Calculated properties

compound, symmetry, method, volume [Å³ per atom]
KNaY4Cu2S8, Amm2, PET-OMAD-S (machine-learned potential), 21.4